When an In atom (bonded to 5 O; 2.91 Å from the defect) at an O vacancy holding one H (charge -1; as H on metal; the missing O was bonded to 2 In, 1 Ga and 1 Zn; nearest metals Zn at 2.0 Å, Ga at 2.1 Å, In at 2.3 Å, In at 2.5 Å and In at 3.2 Å) in amorphous In-Ga-Zn oxide (In:Ga:Zn = 3:1:1) is calculated with LAK on r²SCAN geometries (remark: such values missed their lab check, which had only other elements; a learned potential made the glass; it may ionize in a larger cell; metals trap two of the electrons, and in HSE06 such forms are almost never as stable as charge +1), the C_Q(¹¹⁵In) is -103 MHz.
We ran LAK on r²SCAN geometries on an In atom (bonded to 5 O; 3.20 Å from the defect) at interstitial H (charge +1; as a hydroxyl; nearest metals Ga at 2.4 Å, In at 2.6 Å, Ga at 3.1 Å, Ga at 3.2 Å and In at 3.2 Å) in indium gallium oxide (amorphous, 1 In per 2 Ga) (remark: such values missed their lab check, which had only other elements; a learned potential made the glass; includes a lasting rearrangement of the glass) and found that its C_Q(¹¹⁵In) is 164 MHz.
When an In atom (bonded to 5 O; to 6 O without the defect; 2.77 Å from the defect) at an O vacancy holding two H (charge 0; as two H on metals; the missing O was bonded to 2 In, 1 Ga and 1 Zn; nearest metals Zn at 1.7 Å, Ga at 2.0 Å, In at 2.8 Å, In at 2.8 Å and In at 3.2 Å) in amorphous In-Ga-Zn oxide (In:Ga:Zn = 3:2:1) is calculated with LAK on r²SCAN geometries (remark: such values missed their lab check, which had only other elements; a learned potential made the glass; includes a lasting rearrangement of the glass; the sign means little, as η is near 1), the C_Q(¹¹⁵In) is 200 MHz.
When an In atom (bonded to 5 O and 1 H; to 5 O without the defect; 1.83 Å from the defect) at interstitial H (charge -1; as H on metal; nearest metals In at 1.7 Å, In at 1.8 Å, In at 2.7 Å, Zn at 3.4 Å and Zn at 3.6 Å) in amorphous In-Zn oxide (In:Zn = 5:1) is calculated with HSE06 on r²SCAN geometries (remark: such values missed their lab check, which had only other elements; a learned potential made the glass; usually not the lowest form at this charge), the C_Q(¹¹⁵In) is 216 MHz.
When an In atom (bonded to 6 O; 2.93 Å from the defect) at interstitial H (charge -1; as H on metal; nearest metals Zn at 1.6 Å, Zn at 1.7 Å, Zn at 2.7 Å, In at 2.9 Å and Zn at 3.2 Å) in indium zinc oxide (amorphous, 1 In per 3 Zn) is calculated with r2SCAN (remark: such values missed their lab check, which had only other elements; a learned potential made the glass; usually not the lowest form at this charge; includes a lasting rearrangement of the glass), the C_Q(¹¹⁵In) is -259 MHz and the asymmetry parameter of the nuclear quadrupole interaction is 0.17.
When an In atom (with a share of the trapped electrons; neighbours O at 2.26, 2.32, 2.33 and 2.51 Å; nearest metal Zn at 2.93 Å; 1.63 Å from the defect) at an O vacancy (charge 0; the missing O was bonded to 1 In, 1 Ga and 1 Zn; nearest metals Zn at 1.5 Å, In at 1.6 Å, Ga at 2.6 Å, Ga at 3.3 Å and In at 3.7 Å) in melt-quenched amorphous InGaZnO₄ (quench rate 3 K/ps) is calculated with LAK on r²SCAN geometries (remark: such values missed their lab check, which had only other elements; a learned potential made the glass), the C_Q(¹¹⁵In) is -253 MHz and the asymmetry parameter of the nuclear quadrupole interaction is 0.31.
We ran LAK on r²SCAN geometries on an In atom (bonded to 6 O at 2.14 to 2.23 Å) in amorphous In-Ga-Zn oxide (In:Ga:Zn = 2:3:1) (defect-free, quenched sample 6) (remark: such values missed their lab check, which had only other elements; a learned potential made the glass) and found that its C_Q(¹¹⁵In) is -154 MHz.
When an In atom (bonded to 6 O; 3.46 Å from the defect) at interstitial H (charge -1; as H on metal; nearest metals In at 1.9 Å, In at 2.0 Å, In at 2.6 Å, In at 3.2 Å and In at 3.5 Å) in indium zinc oxide (amorphous, 1 In per 1 Zn) is calculated with HSE06 on r²SCAN geometries (remark: such values missed their lab check, which had only other elements; a learned potential made the glass; usually not the lowest form at this charge), the C_Q(¹¹⁵In) is 164 MHz.
We ran r2SCAN on an In atom (bonded to 6 O; 2.92 Å from the defect) at an O vacancy with one H 2.6 Å away (charge -1; as H on metal; the missing O was bonded to 3 In and 1 Zn; the metals nearest to the vacant site are Ga at 1.7 Å, In at 1.7 Å, In at 2.5 Å, In at 2.9 Å and Zn at 3.2 Å) in amorphous oxide with a metal composition of In:Ga:Zn = 4:1:1 (remark: such values missed their lab check, which had only other elements; a learned potential made the glass; metals trap two of the electrons, and in HSE06 such forms are almost never as stable as charge +1) and found that its C_Q(¹¹⁵In) is 85 MHz and its asymmetry parameter of the nuclear quadrupole interaction is 0.87.
We ran r²SCAN with semicore states on an In atom (bonded to 5 O at 2.08 to 2.24 Å) in indium gallium oxide (amorphous, 1 In per 1 Ga) (quenched sample no. 7, free of defects) (remark: such values missed their lab check, which had only other elements; a learned potential made the glass; the sign means little, as η is near 1) and found that its C_Q(¹¹⁵In) is 263 MHz.
We ran r²SCAN with semicore states on an In atom (bonded to 5 O at 2.02 to 2.27 Å) in indium zinc oxide (amorphous, 1 In per 2 Zn) (quenched sample no. 7, free of defects) (remark: such values missed their lab check, which had only other elements; a learned potential made the glass) and found that its C_Q(¹¹⁵In) is -112 MHz.
When an In atom (bonded to 6 O; 3.72 Å from the defect) at an O vacancy with one H 3.3 Å away (charge -1; as H on metal; the missing O was bonded to 2 Ga and 1 Zn; the metals nearest to the vacant site are Ga at 1.6 Å, In at 2.0 Å, Ga at 2.2 Å, Zn at 3.3 Å and In at 3.7 Å) in amorphous In-Ga-Zn oxide (In:Ga:Zn = 10:1:1) is calculated with r2SCAN (remark: such values missed their lab check, which had only other elements; a learned potential made the glass; it may ionize in a larger cell; metals trap two of the electrons, and in HSE06 such forms are almost never as stable as charge +1; includes a lasting rearrangement of the glass), the C_Q(¹¹⁵In) is -206 MHz and the asymmetry parameter of the nuclear quadrupole interaction is 0.44.
We ran r2SCAN on an In atom (bonded to 6 O; 3.56 Å from the defect) at interstitial H (charge +1; as a hydroxyl; nearest metals Zn at 2.4 Å, In at 2.5 Å, Zn at 2.7 Å, In at 2.7 Å and Ga at 3.0 Å) in amorphous oxide with a metal composition of In:Ga:Zn = 2:1:3 (remark: such values missed their lab check, which had only other elements; a learned potential made the glass; includes a lasting rearrangement of the glass) and found that its C_Q(¹¹⁵In) is 288 MHz and its asymmetry parameter of the nuclear quadrupole interaction is 0.81.
When an In atom (bonded to 6 O; 2.85 Å from the defect) at interstitial H (charge -1; as a hydroxyl; nearest metals In at 2.5 Å, In at 2.7 Å, In at 2.8 Å, In at 2.9 Å and In at 2.9 Å) in In₂O₃ in the amorphous phase is calculated with HSE06 on r²SCAN geometries (remark: such values missed their lab check, which had only other elements; a learned potential made the glass; it may ionize in a larger cell; metals trap two of the electrons, and in HSE06 such forms are almost never as stable as charge +1; includes a lasting rearrangement of the glass; the sign means little, as η is near 1), the C_Q(¹¹⁵In) is -94 MHz.
When an In atom (bonded to 6 O; 3.63 Å from the defect) at an O vacancy (charge 0; the missing O was bonded to 3 In and 1 Ga; nearest metals Ga at 1.6 Å, In at 1.8 Å, In at 2.6 Å, In at 2.7 Å and Ga at 3.2 Å) in amorphous oxide with a metal composition of In:Ga:Zn = 1:4:1 is calculated with LAK on r²SCAN geometries (remark: such values missed their lab check, which had only other elements; a learned potential made the glass), the C_Q(¹¹⁵In) is -181 MHz.
When an In atom (bonded to 5 O at 2.08 to 2.26 Å) in amorphous In-Zn oxide (In:Zn = 2:1) (defect-free, quenched sample 4) is calculated with r²SCAN with semicore states (remark: such values missed their lab check, which had only other elements; a learned potential made the glass), the C_Q(¹¹⁵In) is 186 MHz.